Formula & Space group & System & Theory & Energy of a vacancy of O in a face [eV] \\
\hline
WTeO$_{6}$ & #148 & element: O & r2SCAN+U & 1.12 \\
Sr$_{4}$AgO$_{6}$ & #15 & element: O & r2SCAN & 0.79 \\
NiTi(PO$_{4}$)$_{2}$ & #146 & element: O & r2SCAN+U & 3.89 \\
Sb$_{2}$O$_{5}$ & #15 & element: O & r2SCAN & 1.52 \\
tetragonal spinel CoMn$_{2}$O$_{4}$ & - & - & r2SCAN+U & 3.20 \\
NaCa$_{3}$CeV$_{3}$O$_{13}$ & #2 & element: O & r2SCAN+U & 3.54 \\
YFe2O5 & P21/c & element: O & r2SCAN+U & 0.53 \\
NiFe$_{2}$Si$_{2}$O$_{8}$ & #14 & element: O, u: Fe 3.5 & r2SCAN+U with 3.5 eV on Fe & 2.65 \\